First-principles data

Compound & Space group & Case & Theory & Remark & Surface energy per unit area [J m⁻²] & lab value \\
\hline
sodium chloride (NaCl) & - & (110) surface plane, thickness t = 8.0 Å & PET-OMat-S (machine-learned potential) & - & 0.31 & NaCl (Fm-3m): surface energy = 0.3 J/m² (in air, splitting) \\
NaMnF4 & P21/c & (001) surface, 8.4 Å film & PBEsol+U & doubtful: it includes the strain energy of another functional's geometry & 0.38 & - \\
titanium tantalum silicide TiTaSi$_2$ & Immm & (100) surface plane, thickness t = 7.1 Å & PBEsol & doubtful: it includes the strain energy of another functional's geometry & 2.30 & - \\
tetragonal tungsten disilicide (001) surface & I4/mmm & thickness t = 7.9 Å & LDA & doubtful: it includes the strain energy of another functional's geometry & 2.75 & - \\
WMoSi4 & C2/m & (100) surface, 7.9 Å film & PBE & - & 2.34 & - \\
intermetallic TiMo (001) surface & P2$_1$/m & thickness t = 10.1 Å & PET-MAD-S 1.6 (machine-learned potential) & - & 2.65 & - \\
purple plague (Al$_2$Au) & Fm$\bar{3}$m & (111) surface plane, thickness t = 6.9 Å & PBEsol & - & 1.19 & - \\
BeZnO2 & I-42d & (110) surface, 9.0 Å film & CHGNet 0.3.0 (machine-learned potential) & - & 0.80 & - \\
Ga$_2$NAs (11$\bar{2}$0) surface & P3m1 & thickness t = 7.3 Å & PBE & - & 0.03 & - \\
(11-20) Li3AgPCl surface & No. 160 & t_film = 7.1 Å & PBEsol & - & 0.35 & - \\
MoFeP & Pnma & (010) surface, 3.6 Å film & PBE & doubtful: it includes the strain energy of another functional's geometry & 2.55 & - \\
aluminum indium gallium antimonide Al$_2$InGa$_3$Sb$_6$ & Cm & (010) surface plane, thickness t = 13.1 Å & PET-MAD-S 1.6+D3(BJ) (machine-learned potential) & - & 0.73 & - \\
indium lead telluride InPbTe$_2$ & R$\bar{3}$m & (11$\bar{2}$0) surface plane, thickness t = 9.0 Å & PBE & - & 0.18 & - \\
dimanganese arsenide (Mn$_2$As) & P4/nmm & (100) surface plane, thickness t = 5.3 Å & PET-OMat-S (machine-learned potential) & - & 1.28 & - \\
diplatinum silicide (Pt$_2$Si) & I4/mmm & (100) surface plane, thickness t = 3.9 Å & LDA & doubtful: it includes the strain energy of another functional's geometry & 1.95 & - \\
L12 Pt$_3$Mn (111) surface & Pm$\bar{3}$m & thickness t = 9.1 Å & PET-OMat-S (machine-learned potential) & - & 1.57 & - \\